First-principles data

gaseous In2(C2H6NO)2(Et)4 in the saturated vapor over solid In2(C2H6NO)2(Et)4 (C2H6NO has SMILES NCC[O-]), hypothetical molecular crystal, P21/c, primitive cell containing 2 f.u., structure prototype: the Al analog by rev-vdW-DF2 (remark: this method missed its lab check on differences between like compounds; melting and decomposition are ignored; this method overstates metal-organics' vapor pressures, on average over tenfold; this functional's sublimation energies depend on the pseudopotentials) => mole fraction at the temperature giving a vapor pressure of 1 Torr 0.99
gaseous MgC11H21NO3 in the saturated vapor over solid Mg2(dmamp)2(acac)2, P-1 molecular crystal with 1 formula unit in the primitive unit cell by PBE0-D4//rev-vdW-DF2 (remark: the same calculation in rev-vdW-DF2 missed its lab check on differences between like compounds; melting and decomposition are ignored; this method overstates metal-organics' vapor pressures, on average over tenfold) => mole fraction at the temperature giving a vapor pressure of 1 Torr 3.4e-10
gaseous Ho2C30H54O12 in the saturated vapor over solid Ho(O2CtBu)3, chain structure, space group P63/m, an ordered model of a disordered crystal by rev-vdW-DF2 (remark: this method missed its lab check on differences between like compounds; melting and decomposition are ignored; this method overstates metal-organics' vapor pressures, on average over tenfold; the volume may be wrong, to judge by measurements; a very soft mode may overstate the entropy and pressure; this functional's sublimation energies depend on the pseudopotentials) => mole fraction at the temperature giving a vapor pressure of 1 Torr 0.047
gaseous AlC4H13N2 in the saturated vapor over solid Al2(C2H7N2)2(Me)4 (C2H7N2 has SMILES CN(C)[NH-]), hypothetical molecular solid isotypic with the gallium analogue, P-1, Z(primitive) = 1 by PBE0-D4//rev-vdW-DF2 (remark: the same calculation in rev-vdW-DF2 missed its lab check on differences between like compounds; melting and decomposition are ignored; this method overstates metal-organics' vapor pressures, on average over tenfold; a very soft mode may overstate the entropy and pressure) => mole fraction at the temperature giving a vapor pressure of 1 Torr 4.9e-13
gaseous In2(C8H18As)2(Et)4 in the saturated vapor over solid In2(C8H18As)2(Et)4 (C8H18As has SMILES CC(C)(C)[As-]C(C)(C)C), molecular crystal, sp. gr. P2/c, Z(primitive) = 2 by PBE0-D4//rev-vdW-DF2 (remark: the same calculation in rev-vdW-DF2 missed its lab check on differences between like compounds; melting and decomposition are ignored; this method overstates metal-organics' vapor pressures, on average over tenfold) => mole fraction at the temperature giving a vapor pressure of 1 Torr 1
gaseous Cd2(C12H28NP2Se2)2(Me)2 in the saturated vapor over solid Cd2(C12H28NP2Se2)2(Me)2 (C12H28NP2Se2 has SMILES CC(C)P(=[Se])(N=P([Se-])(C(C)C)C(C)C)C(C)C), P-1 molecular crystal with 1 formula unit in the primitive unit cell by r2SCAN-D4//rev-vdW-DF2 (remark: the same calculation in rev-vdW-DF2 missed its lab check on differences between like compounds; melting and decomposition are ignored; this method overstates metal-organics' vapor pressures, on average over tenfold) => mole fraction at the temperature giving a vapor pressure of 1 Torr 4.3e-07
gaseous AuC10H17N2 in the saturated vapor over solid Au2(C10H17N2)2 (C10H17N2 has SMILES CC1(C)CC2CC(C)(C)[N-]C2=N1), 4-formula-unit primitive cell of the Pbca molecular solid by rev-vdW-DF2 (remark: this method missed its lab check on differences between like compounds; melting and decomposition are ignored; this method overstates metal-organics' vapor pressures, on average over tenfold; this functional's sublimation energies depend on the pseudopotentials) => mole fraction at the temperature giving a vapor pressure of 1 Torr 1.1e-17